Relaxed structures from a DFT study of an O vacancy near the interface of Al2O3 on As-terminated GaAs(001)

They can include metastable forms and reference structures, such as a clean host or a free molecule. Learned potentials proposed many of the starting structures, and made any amorphous part.

A periodic cell (Al56As56Ga48H4O77), relaxed in r2SCAN:
241
Lattice="11.3358 0 0 0 11.3358 0 -0.0883 -0.3394 31.3893" pbc="T T T"
As 3.659 3.518 0.212
As 9.512 3.396 0.298
As 1.184 6.525 0.327
As 7.551 7.325 0.306
As 0.895 0.425 0.386
H 0.12 5.474 0.585
As 10.352 10.035 0.566
As 4.861 10.151 0.71
As 6.582 0.579 0.909
Ga 8.553 5.335 1.504
Ga 11.199 2.497 1.736
Ga 5.4 2.682 1.725
Ga 2.778 5.254 1.694
Ga 0.067 8.093 1.826
Ga 5.907 8.198 1.873
Ga 2.781 11.032 1.885
Ga 8.599 10.944 2.087
As 7.055 3.982 3.04
As 4.269 6.746 3.058
As 1.369 3.865 3.174
As 9.872 6.714 3.151
As 4.149 1.183 3.276
As 1.467 9.505 3.262
As 9.946 1.14 3.351
As 7.157 9.55 3.452
Ga 5.655 5.341 4.53
Ga 8.422 2.589 4.596
Ga 11.303 5.31 4.571
Ga 2.892 8.084 4.619
Ga 2.743 2.543 4.7
Ga 8.561 8.068 4.734
Ga 0.025 10.965 4.669
Ga 5.624 11.057 4.661
As 7.061 1.135 6.036
As 9.875 3.946 6.033
As 4.234 3.966 6.018
As 1.416 6.705 6.006
As 4.234 9.581 6.035
As 1.393 1.069 6.093
As 7.044 6.701 6.056
As 9.948 9.558 6.079
Ga 5.637 2.544 7.442
Ga 5.66 8.18 7.448
Ga 8.492 11.014 7.436
Ga 11.284 2.501 7.453
Ga 2.821 5.339 7.468
Ga 8.473 5.326 7.482
Ga 0.034 8.138 7.452
Ga 2.827 10.991 7.485
As 4.249 1.108 8.859
As 9.888 1.087 8.877
As 1.386 3.913 8.861
As 7.051 3.92 8.885
As 4.23 6.783 8.867
As 9.912 6.759 8.854
As 1.408 9.562 8.876
As 7.077 9.598 8.856
Ga 2.817 2.509 10.28
Ga 8.468 2.504 10.294
Ga 11.301 5.333 10.276
Ga 5.654 5.378 10.275
Ga 2.817 8.175 10.311
Ga 8.499 8.175 10.272
Ga -0.029 10.972 10.272
Ga 5.677 11.042 10.275
As 1.395 1.058 11.652
As 7.096 1.088 11.731
As 4.231 3.976 11.669
As 9.845 3.964 11.692
As 1.387 6.733 11.698
As 7.093 6.764 11.702
As 4.239 9.638 11.667
As 9.878 9.582 11.713
Ga 11.257 2.47 12.988
Ga 5.686 8.246 13.04
Ga 5.697 2.606 13.057
Ga 2.8 5.337 13.141
Ga 11.27 8.114 13.099
Ga 2.837 11.04 13.118
Ga 8.452 5.353 13.212
Ga 8.502 10.999 13.193
As 4.263 1.246 14.432
As 1.35 3.795 14.412
As 1.381 9.537 14.446
As 9.962 1.117 14.519
As 4.296 6.843 14.455
As 7.038 3.914 14.645
As 9.911 6.745 14.636
As 7.029 9.567 14.577
Ga 5.684 -0.128 15.84
Ga 11.223 5.059 15.895
Ga 2.838 8.205 15.878
Ga 0.102 11.003 15.909
Ga 2.811 2.543 15.957
Ga 8.532 2.452 16.049
Ga 5.481 5.331 15.974
Ga 8.518 8.223 16.071
As 1.922 6.105 16.955
As 9.513 10.174 17.069
As 3.718 10.285 17.06
As 1.885 0.662 17.378
As 3.699 4.386 17.407
As 7.043 6.674 17.437
As 7.036 1.072 17.523
As 10.114 3.602 17.489
H 5.949 2.174 17.682
H 1.471 6.376 18.359
Al 8.635 5.18 18.572
Al 9.991 9.938 19.332
Al 4.334 10.439 19.364
O 9.687 6.097 19.646
Al 6.296 7.519 19.568
O 5.242 8.966 19.81
O 10.736 8.424 19.96
O 0.225 10.704 20.046
O 5.273 0.491 20.099
O 2.834 9.78 20.114
O 8.411 10.241 20.138
O 8.129 4.327 20.17
O 2.038 7.465 20.155
O 2.635 2.088 20.287
O 4.91 6.582 20.311
Al 1.098 9.077 20.291
Al 7.185 0.15 20.356
Al 1.322 0.753 20.396
Al 3.725 8.109 20.426
O 5.372 3.464 20.612
O 8.105 1.634 20.738
Al 4.351 1.951 20.705
O 0.118 2.057 20.662
O 0.337 4.715 20.689
O 7.65 7.759 20.689
Al 9.49 7.423 20.832
O 2.833 4.723 20.93
Al 9.85 4.756 20.899
Al 1.562 5.964 20.904
Al 7.135 3.154 20.951
Al 1.483 3.354 21.002
Al 4.556 5.039 21.14
Al 9.874 1.653 21.378
Al 7.737 9.152 21.851
O 9.605 3.286 22.11
O 9.687 6.07 22.117
O 0.929 9.097 22.099
O 1.736 0.602 22.198
O 3.692 8.05 22.202
O 9.448 8.811 22.166
O 7.072 10.803 22.161
O 4.348 1.696 22.44
O 10.142 0.259 22.452
Al 10.762 9.933 22.511
O 1.456 6.451 22.621
O 6.87 3.002 22.75
O 4.956 5.586 22.829
O 1.444 3.463 22.891
Al 3.39 0.062 23.024
Al 5.088 7.387 23.015
Al 2.087 8.115 22.974
O 6.685 8.177 23.205
Al 1.398 1.781 23.484
Al 8.496 3.087 23.473
Al 5.434 2.317 23.656
Al 1.393 5.074 23.745
Al 7.444 0.128 23.773
Al 9.66 5.921 23.835
O 8.592 1.492 24.129
O 10.976 10.033 24.326
O 8.626 4.526 24.425
Al 9.98 0.348 24.503
O 5.979 0.814 24.481
O 2.757 1.208 24.45
O -0.013 1.596 24.5
O 9.052 7.425 24.478
O 11.176 5.402 24.601
O 8.593 10.379 24.553
O 4.557 7.322 24.683
O 2.056 8.513 24.68
O 4.963 3.522 24.827
O 2.701 5.368 24.832
Al 4.669 5.415 24.759
Al 7.253 7.562 24.82
O 6.594 5.981 25.208
Al 9.422 8.981 25.333
Al 0.886 9.556 25.514
Al 3.663 8.55 25.61
O 4.701 9.858 25.916
Al 7.714 4.854 25.953
Al 5.549 -0.003 26.056
Al 2.664 0.808 26.152
Al 11.211 1.976 26.24
O 7.821 8.521 26.25
Al 10.844 5.04 26.353
O 10.885 8.747 26.447
O 1.884 10.624 26.384
O 10.246 0.489 26.488
O 10.429 3.42 26.584
Al 4.871 3.475 26.643
O 4.328 5.153 26.593
Al 2.7 5.841 26.603
O 4.348 1.227 26.735
O 9.145 5.67 26.741
O 1.551 2.047 26.841
O 6.996 0.002 26.945
O 6.68 3.748 26.936
O 3.055 7.579 26.966
O 1.029 5.5 27.111
Al 7.78 8.374 27.977
Al 11.143 8.676 28.233
Al 10.256 0.317 28.277
O 4.005 3.13 28.257
Al 8.894 5.638 28.513
O 7.452 6.712 28.492
Al 4.421 1.357 28.635
Al 1.427 2.286 28.625
Al 6.926 0.097 28.651
Al 6.842 3.502 28.741
O 9.429 8.568 28.709
O 0.186 10.38 28.697
O 10.989 1.838 28.793
O 1.037 7.574 28.8
Al 2.934 7.672 28.756
O 5.106 -0.268 28.979
O 2.584 0.951 29.024
O 6.255 1.861 28.956
O 8.503 3.976 28.954
Al 0.991 5.678 29.026
O 2.895 5.791 28.951
O 8.765 -0.044 29.148
O 10.511 5.44 29.097
O 7.075 9.467 29.213
O 1.011 3.828 29.324
O 4.798 7.723 29.302
O 5.725 4.831 29.389
O 2.935 9.415 29.354
Al 10.436 3.57 29.529
Al 3.969 4.423 29.525
Al 1.769 10.75 29.542
Al 6.123 6.55 29.725
Al 4.76 9.502 29.697
Al 8.752 9.676 30.016
H 6.853 0.42 30.84

A periodic cell (Al56As56Ga48H4O77, charge +2), relaxed in HSE06:
241
Lattice="11.3358 0 0 0 11.3358 0 -0.0883 -0.3394 31.3893" pbc="T T T"
As 3.65 3.506 0.117
As 9.477 3.43 0.309
As 1.195 6.532 0.276
As 7.562 7.37 0.269
As 0.86 0.442 0.403
H 0.128 5.477 0.513
As 10.344 10.055 0.554
As 4.852 10.148 0.794
As 6.571 0.573 0.921
Ga 8.545 5.376 1.505
Ga 2.781 5.257 1.645
Ga 5.397 2.691 1.691
Ga 11.167 2.537 1.752
Ga 0.065 8.101 1.79
Ga 5.919 8.185 1.887
Ga 2.757 11.048 1.911
Ga 8.587 10.948 2.092
As 7.036 4.003 3.017
As 4.261 6.737 3.036
As 1.376 3.882 3.146
As 9.873 6.736 3.136
As 9.933 1.149 3.347
As 4.138 1.214 3.26
As 1.443 9.506 3.253
As 7.157 9.55 3.459
Ga 5.637 5.34 4.527
Ga 8.399 2.602 4.582
Ga 11.3 5.323 4.555
Ga 2.881 8.085 4.602
Ga 5.611 11.068 4.647
Ga 2.731 2.56 4.697
Ga 8.562 8.075 4.741
Ga 0.008 10.971 4.667
As 7.043 1.147 6.029
As 4.217 3.978 6.021
As 9.862 3.956 6.014
As 1.403 6.715 6
As 7.03 6.705 6.046
As 4.217 9.59 6.019
As 1.378 1.08 6.081
As 9.934 9.571 6.085
Ga 11.264 2.509 7.443
Ga 5.617 2.55 7.44
Ga 5.644 8.188 7.435
Ga 8.469 11.025 7.436
Ga 8.457 5.33 7.473
Ga 2.801 5.351 7.47
Ga 0.018 8.145 7.451
Ga 2.808 10.999 7.472
As 4.223 1.116 8.856
As 9.868 1.097 8.877
As 1.362 3.922 8.86
As 7.033 3.929 8.884
As 4.213 6.797 8.867
As 9.889 6.766 8.853
As 1.388 9.576 8.875
As 7.052 9.605 8.857
Ga 2.793 2.518 10.277
Ga 8.446 2.512 10.291
Ga 11.276 5.339 10.272
Ga 5.635 5.387 10.272
Ga 2.795 8.19 10.304
Ga 8.471 8.178 10.269
Ga 5.647 11.048 10.268
Ga 11.281 10.978 10.271
As 1.37 1.067 11.66
As 7.065 1.093 11.727
As 4.208 3.986 11.675
As 9.817 3.975 11.7
As 1.362 6.747 11.694
As 7.068 6.768 11.718
As 9.846 9.587 11.72
As 4.208 9.651 11.678
Ga 11.228 2.478 12.984
Ga 5.652 8.254 13.039
Ga 5.681 2.615 13.051
Ga 2.777 5.361 13.131
Ga 11.234 8.11 13.092
Ga 2.808 11.054 13.124
Ga 8.425 5.352 13.225
Ga 8.454 10.999 13.185
As 4.249 1.259 14.45
As 1.313 3.831 14.405
As 9.901 1.134 14.512
As 4.269 6.852 14.475
As 1.343 9.543 14.451
As 6.987 9.569 14.595
As 7.008 3.906 14.675
As 9.884 6.745 14.657
Ga 5.654 -0.124 15.867
Ga 2.838 2.651 15.905
Ga 11.191 5.059 15.917
Ga 2.783 8.197 15.875
Ga -0.021 10.968 15.861
Ga 5.459 5.338 15.983
Ga 8.502 2.45 16.083
Ga 8.476 8.212 16.07
As 1.895 6.106 16.982
As 9.394 10.212 17.069
As 3.651 10.307 17.067
As 1.837 0.712 17.224
As 3.672 4.418 17.442
As 10.118 3.56 17.521
As 7.044 6.633 17.456
As 6.995 1.057 17.597
H 5.905 2.147 17.804
H 1.446 6.398 18.386
Al 8.643 5.152 18.589
Al 9.996 9.908 19.29
Al 4.344 10.394 19.347
O 9.729 6.059 19.643
Al 6.312 7.479 19.585
Al 1.238 0.858 19.67
O 5.25 8.92 19.792
O 10.755 8.416 19.923
O 0.279 10.693 19.882
O 2.862 9.713 20.098
O 5.25 0.409 20.181
O 8.119 4.33 20.208
O 2.061 7.407 20.227
O 8.432 10.241 20.165
Al 7.204 0.17 20.276
Al 1.117 9.078 20.257
O 2.628 1.897 20.433
O 4.918 6.565 20.396
Al 3.735 8.088 20.438
O 0.166 1.957 20.607
O 0.374 4.605 20.714
O 7.69 7.757 20.664
O 8.129 1.623 20.762
O 5.341 3.358 20.778
Al 9.524 7.405 20.813
Al 4.342 1.801 20.877
Al 9.887 4.729 20.89
Al 1.595 5.854 20.878
Al 7.155 3.133 20.981
O 2.857 4.606 20.967
Al 1.494 3.227 21.097
Al 4.557 4.998 21.193
Al 9.92 1.613 21.369
Al 7.795 9.199 21.772
O 0.91 9.066 22.049
O 9.684 3.254 22.088
O 9.759 6.061 22.094
O 9.48 8.814 22.141
O 3.707 8.208 22.241
O 7.078 10.817 22.172
O 10.214 0.251 22.457
Al 10.787 9.922 22.525
O 4.488 1.501 22.64
O 1.516 6.343 22.601
O 2.036 0.249 22.813
O 6.952 3.042 22.789
O 4.911 5.65 22.864
Al 2.032 8.02 22.866
O 1.505 3.343 22.964
Al 5.108 7.447 22.988
O 6.712 8.203 23.15
Al 8.602 3.107 23.469
Al 7.515 0.162 23.749
Al 3.559 0.252 23.651
Al 1.497 1.685 23.675
Al 5.561 2.417 23.731
Al 1.464 5.01 23.785
Al 9.743 5.935 23.808
O 8.669 1.508 24.115
O 10.951 10.006 24.337
O 8.694 4.561 24.394
O 9.116 7.44 24.423
Al 10.014 0.338 24.541
O 1.996 8.533 24.539
O 6.104 0.919 24.558
O 0.036 1.544 24.603
O 11.237 5.388 24.586
O 8.606 10.407 24.578
O 4.61 7.485 24.682
Al 7.323 7.567 24.729
O 2.89 1.469 24.792
Al 4.696 5.54 24.762
O 4.302 10.316 24.85
O 5.018 3.615 24.865
O 2.755 5.425 24.867
O 6.63 6.008 25.119
Al 9.438 8.982 25.323
Al 3.543 8.69 25.429
Al 0.86 9.52 25.492
Al 5.438 -0.01 25.935
Al 7.782 4.931 25.907
O 7.85 8.479 26.193
Al 11.139 1.986 26.324
Al 10.868 5.068 26.346
O 1.974 10.527 26.297
Al 2.592 0.811 26.407
O 10.89 8.745 26.448
O 10.191 0.49 26.536
O 10.393 3.461 26.552
O 4.426 5.366 26.589
Al 4.997 3.735 26.662
O 9.183 5.736 26.711
Al 2.742 5.944 26.66
O 4.287 0.911 26.893
O 6.777 3.841 26.915
O 3.088 7.763 26.893
O 6.691 10.847 26.95
O 1.439 2.01 26.982
O 1.044 5.559 27.079
Al 7.765 8.396 27.929
O 4.115 3.143 28.128
Al 11.135 8.696 28.24
Al 10.216 0.31 28.331
O 7.434 6.729 28.434
Al 8.897 5.694 28.483
Al 6.86 -0.03 28.627
Al 4.463 1.352 28.659
Al 6.896 3.491 28.718
Al 2.94 7.747 28.717
O 9.415 8.563 28.682
O 0.191 10.402 28.693
O 6.334 1.817 28.787
O 10.891 1.859 28.848
Al 1.327 2.264 28.755
O 2.916 5.813 28.778
O 1.065 7.611 28.763
O 8.531 4.024 28.947
O 2.561 0.963 29.028
Al 0.99 5.71 28.996
O 8.691 -0.113 29.089
O 10.51 5.5 29.07
O 5.109 -0.242 29.179
O 7.043 9.403 29.23
O 0.97 3.861 29.321
O 5.75 4.831 29.339
O 4.764 7.737 29.311
Al 3.99 4.431 29.442
O 2.932 9.451 29.375
Al 10.387 3.644 29.56
Al 1.756 10.765 29.607
Al 6.127 6.569 29.694
Al 4.738 9.498 29.812
Al 8.705 9.609 30.034
H 6.856 0.397 30.855

A periodic cell (Al56As56Ga48H4O77, charge +1, net moment 1 μB), relaxed in HSE06:
241
Lattice="11.3358 0 0 0 11.3358 0 -0.0883 -0.3394 31.3893" pbc="T T T"
As 3.645 3.502 0.186
As 9.5 3.386 0.282
As 1.173 6.498 0.301
As 7.558 7.346 0.284
As 0.878 0.42 0.377
As 10.353 10.042 0.55
H 0.11 5.445 0.564
As 4.86 10.153 0.715
As 6.574 0.568 0.893
Ga 8.552 5.34 1.486
Ga 11.193 2.505 1.732
Ga 5.399 2.68 1.708
Ga 2.779 5.247 1.677
Ga 0.062 8.085 1.798
Ga 5.905 8.188 1.866
Ga 2.771 11.029 1.881
Ga 8.595 10.939 2.077
As 7.054 3.979 3.022
As 4.265 6.738 3.047
As 9.87 6.711 3.135
As 1.371 3.862 3.163
As 1.457 9.495 3.247
As 9.944 1.136 3.341
As 4.148 1.181 3.261
As 7.152 9.545 3.443
Ga 5.651 5.332 4.525
Ga 8.416 2.583 4.59
Ga 11.3 5.306 4.565
Ga 2.887 8.078 4.612
Ga 2.741 2.536 4.697
Ga 8.557 8.062 4.729
Ga 0.02 10.957 4.663
Ga 5.619 11.052 4.654
As 7.057 1.129 6.035
As 9.871 3.939 6.029
As 4.231 3.959 6.018
As 1.412 6.699 6.006
As 4.228 9.574 6.032
As 1.389 1.06 6.091
As 7.04 6.693 6.053
As 9.943 9.552 6.079
Ga 5.633 2.535 7.446
Ga 5.655 8.172 7.45
Ga 8.486 11.007 7.441
Ga 11.279 2.494 7.455
Ga 2.817 5.332 7.473
Ga 8.469 5.318 7.485
Ga 0.029 8.131 7.456
Ga 2.822 10.982 7.487
As 4.243 1.099 8.868
As 9.883 1.079 8.888
As 1.381 3.905 8.871
As 7.048 3.912 8.895
As 4.226 6.775 8.878
As 9.906 6.751 8.864
As 1.403 9.555 8.887
As 7.071 9.59 8.867
Ga 2.811 2.499 10.293
Ga 8.464 2.497 10.308
Ga 11.296 5.325 10.289
Ga 5.65 5.368 10.288
Ga 2.812 8.168 10.323
Ga 8.493 8.166 10.285
Ga 5.671 11.034 10.287
Ga 11.303 10.965 10.286
As 1.391 1.05 11.678
As 4.226 3.964 11.69
As 9.841 3.956 11.714
As 1.381 6.726 11.719
As 7.09 6.751 11.726
As 4.23 9.632 11.689
As 9.87 9.576 11.734
As 7.088 1.08 11.752
Ga 11.254 2.464 13.012
Ga 5.692 2.595 13.082
Ga 11.26 8.107 13.117
Ga 5.68 8.238 13.054
Ga 2.833 11.033 13.147
Ga 2.794 5.326 13.158
Ga 8.45 5.339 13.239
Ga 8.495 10.994 13.214
As 1.349 3.789 14.447
As 4.259 1.237 14.477
As 4.291 6.83 14.476
As 1.369 9.533 14.48
As 9.954 1.111 14.553
As 7.023 9.557 14.602
As 7.035 3.894 14.685
As 9.908 6.736 14.668
Ga 5.673 -0.155 15.876
Ga 11.219 5.05 15.927
Ga 2.817 8.174 15.889
Ga 0.078 10.989 15.944
Ga 2.813 2.546 15.993
Ga 5.479 5.323 15.992
Ga 8.538 2.443 16.093
Ga 8.511 8.214 16.091
As 1.929 6.082 16.995
As 9.468 10.19 17.096
As 3.679 10.268 17.077
As 1.88 0.65 17.42
As 3.702 4.387 17.44
As 10.118 3.595 17.536
As 7.033 6.671 17.461
As 7.034 1.036 17.579
H 5.947 2.134 17.777
H 1.496 6.379 18.403
Al 8.648 5.199 18.581
Al 10.014 9.933 19.342
Al 4.342 10.463 19.35
O 9.709 6.115 19.649
Al 6.302 7.546 19.584
O 5.255 9.002 19.83
O 10.77 8.432 19.988
O 5.254 0.515 20.11
O 0.242 10.712 20.053
O 8.153 4.353 20.186
O 2.076 7.505 20.216
O 2.863 9.838 20.185
O 8.441 10.25 20.169
Al 7.212 0.178 20.282
Al 1.357 0.77 20.297
O 2.663 2.122 20.287
Al 1.119 9.108 20.327
O 4.918 6.643 20.386
Al 3.75 8.17 20.484
O 5.403 3.501 20.625
O 8.129 1.648 20.735
Al 4.38 2.005 20.657
O 0.157 2.055 20.675
O 0.362 4.723 20.692
O 7.668 7.779 20.685
Al 9.504 7.43 20.84
O 2.853 4.734 20.939
Al 9.873 4.771 20.892
Al 1.585 5.972 20.895
Al 7.173 3.172 20.952
Al 1.5 3.363 21.01
Al 4.568 5.068 21.151
Al 9.898 1.657 21.37
Al 7.765 9.195 21.808
O 9.634 3.287 22.103
O 9.712 6.076 22.116
O 0.95 9.127 22.132
O 7.057 10.819 22.137
O 1.797 0.614 22.165
O 9.458 8.818 22.17
O 3.711 8.174 22.272
O 4.388 1.735 22.419
O 10.175 0.273 22.453
Al 10.76 9.94 22.52
O 1.482 6.431 22.624
O 6.902 3.027 22.744
O 4.933 5.604 22.842
O 1.455 3.449 22.902
Al 3.397 0.294 22.974
Al 5.098 7.396 23.024
Al 2.07 8.078 22.971
O 6.685 8.189 23.2
Al 1.34 1.768 23.468
Al 8.533 3.092 23.468
Al 5.488 2.362 23.648
Al 7.449 0.131 23.744
Al 1.403 5.063 23.764
Al 9.672 5.923 23.831
O 8.589 1.492 24.116
O 10.961 10.031 24.334
O 5.964 0.819 24.427
O 2.728 1.161 24.425
O 8.637 4.532 24.414
Al 9.965 0.344 24.529
O -0.023 1.582 24.516
O 9.065 7.428 24.466
O 8.587 10.382 24.538
O 11.184 5.404 24.596
O 2.071 8.581 24.643
O 4.556 7.325 24.69
O 4.961 3.53 24.821
Al 4.66 5.434 24.766
Al 7.272 7.559 24.796
O 2.7 5.372 24.856
O 6.602 5.985 25.183
Al 9.419 8.982 25.326
Al 0.867 9.557 25.52
Al 3.644 8.54 25.595
O 4.583 9.95 25.67
Al 7.721 4.866 25.941
Al 5.513 0.006 26.005
Al 2.649 0.797 26.158
O 7.823 8.514 26.234
Al 11.196 1.968 26.267
Al 10.84 5.039 26.35
O 10.88 8.739 26.443
O 1.849 10.633 26.381
O 10.226 0.48 26.48
O 10.414 3.421 26.542
Al 4.891 3.508 26.639
O 4.348 5.175 26.587
O 4.328 1.21 26.709
O 9.144 5.672 26.732
Al 2.708 5.836 26.651
O 1.55 2.052 26.818
O 6.942 -0.057 26.904
O 6.691 3.754 26.918
O 3.05 7.597 26.958
O 1.021 5.501 27.103
Al 7.79 8.358 27.963
O 4.021 3.127 28.224
Al 11.138 8.669 28.234
Al 10.248 0.3 28.271
Al 8.884 5.625 28.504
O 7.446 6.701 28.474
Al 6.908 0.06 28.612
Al 4.423 1.346 28.606
Al 1.425 2.28 28.608
O 10.986 1.835 28.736
Al 6.837 3.49 28.727
O 9.428 8.556 28.701
O 0.178 10.372 28.689
O 1.036 7.568 28.791
Al 2.922 7.676 28.754
O 6.253 1.84 28.906
O 8.493 3.968 28.943
O 2.894 5.777 28.881
O 5.091 -0.289 28.951
O 2.58 0.946 28.994
Al 0.982 5.669 29.017
O 8.747 -0.06 29.113
O 10.503 5.425 29.075
O 7.073 9.456 29.182
O 1.005 3.817 29.305
O 4.777 7.721 29.302
O 5.723 4.825 29.374
O 2.919 9.414 29.352
Al 10.436 3.568 29.524
Al 3.97 4.413 29.505
Al 1.759 10.754 29.541
Al 6.118 6.55 29.714
Al 4.737 9.499 29.711
Al 8.737 9.665 30.005
H 6.839 0.403 30.821

A periodic cell (Al56As56Ga48H4O77, charge +1, net moment 1 μB), relaxed in HSE06:
241
Lattice="11.3358 0 0 0 11.3358 0 -0.0883 -0.3394 31.3893" pbc="T T T"
As 3.653 3.512 0.182
As 9.5 3.397 0.278
As 1.178 6.508 0.299
As 7.565 7.355 0.286
As 0.879 0.425 0.38
H 0.112 5.456 0.552
As 10.357 10.045 0.555
As 4.86 10.157 0.722
As 6.574 0.573 0.899
Ga 8.552 5.347 1.485
Ga 11.187 2.511 1.732
Ga 5.399 2.684 1.711
Ga 2.776 5.252 1.676
Ga 0.062 8.088 1.8
Ga 5.906 8.19 1.866
Ga 2.769 11.033 1.885
Ga 8.593 10.941 2.078
As 7.051 3.987 3.023
As 4.26 6.742 3.046
As 9.867 6.716 3.137
As 1.366 3.867 3.162
As 1.452 9.5 3.25
As 9.938 1.141 3.341
As 4.143 1.187 3.264
As 7.147 9.549 3.445
Ga 5.643 5.335 4.524
Ga 8.407 2.587 4.59
Ga 11.293 5.309 4.565
Ga 2.88 8.08 4.613
Ga 2.731 2.539 4.697
Ga 8.55 8.065 4.73
Ga 0.011 10.96 4.663
Ga 5.611 11.055 4.655
As 7.046 1.134 6.035
As 9.861 3.943 6.029
As 4.22 3.963 6.018
As 1.401 6.703 6.007
As 4.218 9.578 6.033
As 1.377 1.064 6.09
As 7.029 6.697 6.052
As 9.932 9.557 6.08
Ga 5.617 2.538 7.447
Ga 5.642 8.173 7.45
Ga 8.472 11.01 7.442
Ga 11.265 2.495 7.455
Ga 2.803 5.334 7.473
Ga 8.454 5.32 7.484
Ga 0.015 8.134 7.456
Ga 2.807 10.985 7.487
As 4.224 1.103 8.868
As 9.867 1.083 8.888
As 1.365 3.906 8.87
As 7.031 3.917 8.895
As 4.212 6.777 8.878
As 9.888 6.755 8.863
As 1.387 9.559 8.888
As 7.054 9.593 8.867
Ga 2.791 2.5 10.295
Ga 8.444 2.499 10.306
Ga 11.276 5.325 10.283
Ga 5.631 5.368 10.292
Ga 2.796 8.17 10.32
Ga 8.471 8.167 10.285
Ga 5.649 11.034 10.285
Ga 11.282 10.966 10.287
As 1.37 1.05 11.68
As 7.063 1.083 11.745
As 4.205 3.964 11.694
As 9.818 3.962 11.712
As 1.362 6.726 11.709
As 7.066 6.755 11.731
As 4.211 9.632 11.691
As 9.846 9.577 11.733
Ga 11.226 2.466 13.007
Ga 5.666 2.588 13.086
Ga 11.239 8.101 13.106
Ga 5.657 8.239 13.065
Ga 2.808 11.027 13.149
Ga 2.769 5.33 13.154
Ga 8.426 5.343 13.241
Ga 8.461 10.995 13.206
As 1.321 3.794 14.436
As 9.914 1.115 14.539
As 4.235 1.227 14.481
As 4.254 6.837 14.485
As 1.336 9.525 14.472
As 6.998 9.565 14.612
As 7.01 3.896 14.684
As 9.89 6.74 14.667
Ga 5.633 -0.165 15.9
Ga 11.193 5.046 15.924
Ga 2.781 8.185 15.903
Ga 0.053 11.007 15.913
Ga 2.765 2.531 15.977
Ga 5.442 5.317 15.985
Ga 8.504 2.44 16.094
Ga 8.511 8.239 16.087
As 1.905 6.067 17.007
As 9.466 10.21 17.115
As 3.613 10.281 17.095
As 1.802 0.666 17.395
As 3.676 4.365 17.434
As 7.032 6.677 17.434
As 10.095 3.584 17.532
As 7 1.045 17.587
H 5.909 2.138 17.78
H 1.436 6.313 18.421
Al 8.63 5.191 18.574
Al 9.961 9.912 19.372
Al 4.199 10.467 19.393
Al 6.325 7.546 19.547
O 9.698 6.107 19.637
O 5.07 8.931 19.8
O 10.796 8.391 19.916
O 5.245 0.447 20.128
O 8.355 10.206 20.145
O 8.147 4.35 20.184
O 2.13 7.559 20.185
O 2.569 10.312 20.179
Al 7.187 0.179 20.279
O 2.694 2.048 20.336
O 5.006 6.516 20.347
Al 1.089 9.134 20.335
O 0.034 10.701 20.323
Al 1.449 0.6 20.426
Al 3.839 7.874 20.49
O 5.422 3.434 20.639
O 8.153 1.625 20.718
Al 4.4 1.941 20.693
O 0.227 1.987 20.696
O 0.378 4.698 20.657
O 7.654 7.782 20.688
Al 1.591 5.962 20.84
Al 9.52 7.428 20.825
O 2.875 4.733 20.896
Al 9.882 4.763 20.873
Al 7.204 3.143 20.954
Al 1.51 3.311 20.981
Al 4.6 4.983 21.168
Al 9.943 1.647 21.35
Al 7.789 9.216 21.799
O 9.648 3.28 22.078
O 9.742 6.079 22.096
O 9.5 8.86 22.103
O 0.973 9.082 22.127
O 3.751 8.125 22.233
O 7.07 10.83 22.155
O 1.784 0.584 22.296
Al 10.814 10.021 22.416
O 10.135 0.326 22.516
O 4.415 1.698 22.454
O 1.517 6.418 22.576
O 6.927 3.011 22.747
O 4.951 5.589 22.839
O 1.484 3.459 22.885
Al 2.101 8.06 22.961
Al 3.405 0.295 23.065
Al 5.138 7.382 23.052
O 6.711 8.188 23.207
Al 1.367 1.808 23.523
Al 8.562 3.088 23.464
Al 5.518 2.349 23.668
Al 1.425 5.065 23.739
Al 7.473 0.142 23.762
Al 9.7 5.929 23.813
O 8.589 1.515 24.17
O 10.994 10.052 24.283
O 8.66 4.543 24.395
O 9.104 7.443 24.434
Al 9.989 0.36 24.5
O 5.983 0.812 24.454
O 2.769 1.234 24.483
O -0.011 1.621 24.541
O 8.611 10.39 24.536
O 11.21 5.406 24.579
O 2.102 8.58 24.625
O 4.551 7.313 24.688
O 4.988 3.532 24.826
O 2.712 5.373 24.844
Al 4.667 5.425 24.767
Al 7.322 7.565 24.795
O 6.626 5.998 25.174
Al 9.464 9.001 25.293
Al 0.891 9.581 25.475
Al 3.66 8.542 25.599
O 4.626 9.93 25.678
Al 7.743 4.87 25.927
Al 5.535 -0.004 26.027
Al 2.663 0.82 26.198
O 7.871 8.517 26.221
Al 11.195 1.977 26.293
Al 10.858 5.046 26.338
O 10.917 8.758 26.414
O 1.885 10.636 26.352
O 10.247 0.477 26.488
O 10.418 3.436 26.559
Al 4.915 3.514 26.646
O 4.358 5.176 26.583
Al 2.718 5.839 26.644
O 4.351 1.199 26.735
O 9.162 5.688 26.714
O 1.553 2.063 26.847
O 6.964 -0.07 26.925
O 6.713 3.767 26.916
O 3.063 7.598 26.956
O 1.035 5.505 27.097
Al 7.818 8.376 27.95
O 4.049 3.134 28.229
Al 11.166 8.682 28.207
Al 10.262 0.302 28.275
Al 8.901 5.642 28.488
O 7.466 6.72 28.465
Al 6.931 0.062 28.631
Al 4.447 1.354 28.623
Al 1.429 2.284 28.634
O 10.99 1.842 28.744
Al 6.858 3.5 28.728
O 9.458 8.57 28.684
O 0.202 10.38 28.684
O 1.052 7.575 28.78
Al 2.936 7.68 28.751
O 6.278 1.849 28.913
O 8.513 3.985 28.934
O 2.907 5.782 28.882
O 5.112 -0.281 28.975
O 2.595 0.951 29.002
Al 0.993 5.678 29.013
O 8.768 -0.054 29.128
O 10.515 5.443 29.07
O 7.101 9.457 29.184
O 1.007 3.828 29.313
O 4.791 7.73 29.3
O 5.744 4.839 29.37
O 2.93 9.419 29.352
Al 10.436 3.585 29.518
Al 3.991 4.425 29.506
Al 1.772 10.759 29.551
Al 6.14 6.565 29.707
Al 4.743 9.504 29.72
Al 8.763 9.663 30.002
H 6.843 0.413 30.829
